First-principles data

## Y₂IrSi₂, slab cut parallel to the (100) plane, about 13 Å thick (on the ordered crystal's own axes), with Sc for the outermost Y
GGA-PBEsol results
density of electronic states g(E) within roughly 0.2 eV on either side of the Fermi level: 0.651 states/eV per atom